Crystal, Symmetry, Functional, Calculated Eg^dir [eV]
CaBi2O4, C2/m, r²SCAN+rVV10, 2.429
ThNCl, P4/nmm, HSE06, 4.078